Calculated properties

Q: What does SevenNet-l3i5 (machine-learned potential) give for monoclinic Al3CuTi2 [P2/m, No. 10]?
A: The average volume per atom is 15.2 Å³/atom.

Q: What does r²SCAN give for Mg2SiTe4 [I-42m]?
A: The me* is 0.65 mₑ.